DFT results

crystal & symmetry & functional & longitudinal speed of sound in a polycrystal [km/s] & transverse speed of sound in a polycrystal [km/s] & elastic Debye temperature [K] \\
\hline
La3Rh2In2Ga & Amm2 & HSE06 & 3.462 & 1.741 & 198.8 \\
Co3PdNi & Cmcm & PBEsol & 5.788 & 2.891 & 429.1 \\